First-principles data

According to SevenNet-l3i5 (machine-learned potential), α-Ti (P63/mmc) has an energy difference ΔE with respect to the P6/mmm phase of -27.78 meV/atom.